Compound	Space group	Case	Method	Remark	Result
CuBi3O6	P2/m	-	GGA-PBEsol	doubtful: two programs disagree under PBEsol	average electron effective mass 1.36 mₑ
Pd3Au2In2	R-3m	neutral missing In atom (v_In), 28-atom host supercell, chemical potentials taken from the elemental phases	GGA-PBEsol	-	E_form 2.0 eV
WCr4Al	F-43m	neutral antisite W on the Cr sublattice (W_Cr), 24-atom host supercell, chemical potentials taken from the elemental phases	AM05	doubtful: it includes the strain energy of another functional's geometry	E_form 0.7 eV
CdGaNO	Pca21	(010) surface, 13.8 Å film	GGA-PBEsol	-	VBM depth below vacuum 5.1 eV
BaZn2Ga6	P4/mmm	neutral interstitial H atom (H_i), supercell size: 36 atoms	HSEsol	-	electronic DOS in a window of about ±0.4 eV centered on the Fermi energy 0.278 states/eV per atom
MgZrN2	I41/amd	-	r2SCAN meta-GGA	-	mean atomic volume 11 Å³/atom
Ga6P5Sb	P3m1	Si substituting for Ga (Si_Ga) (site 3 of 6), 1-in-18 replacement	GGA-PBEsol	-	energy of substitution 1.2 eV
BaSrAg2Zn2(11-20)	P-3m1	thickness t = 9.2 Å	HSE06 hybrid DFT	-	workfunction 2.9 eV
SnPt4Se10	P-3m1	-	HSE06+D3(BJ)	-	electronic DOS in a window of about ±0.4 eV centered on the Fermi energy 0.133 states/eV per atom
Sc5Ga2N7	C2/m	(100) surface, 9.8 Å film	GGA-PBEsol	doubtful: the cell, or its vacuum, may be too small for this result	surface energy γ 1.6 J m⁻²
cubic yttria	-	W substituting for Y (W_Y) (site 2 of 2), 1-in-16 replacement	GGA-PBEsol	-	lattice constant a 10.49 angstrom; ⟨d_NN⟩ (dopant site, 6-fold coordination) 2.154 angstrom; volume change per atom -1.431 %
sodium hydrogen difluoride (NaHF2)	Pnnm	Mg substituting for Na (Mg_Na), 1-in-8 replacement	GGA-PBEsol	-	energy of substitution 1.5 eV
Ti4WC4N	R-3m	neutral missing W atom (v_W), 40-atom host supercell, chemical potentials taken from the elemental phases	r²SCAN+SOC	doubtful: it includes the strain energy of another functional's geometry	E_form 3.6 eV
Ga4N2AsSb	P-4m2	P substituting for Sb (P_Sb), 1-in-4 replacement	rev-vdW-DF2	doubtful: it includes the strain energy of another functional's geometry	energy of substitution -1.0 eV
TiMo3Ge7Si	Pm	neutral antisite Ti on the Mo sublattice (Ti_Mo) (site 3 of 3), 24-atom host supercell, chemical potentials taken from the elemental phases	vdW-DF-cx	doubtful: it includes the strain energy of another functional's geometry	E_form -0.3 eV
KLiCu2Br4	I222	Na substituting for Li (Na_Li), 1-in-4 replacement	GGA-PBEsol	-	energy of substitution 0.2 eV